Computed values

r2SCAN+rVV10 run on GeIn2Te4 (R-3m) finished: density of states within about 0.2 eV of the Fermi level = 0.193 states/eV per atom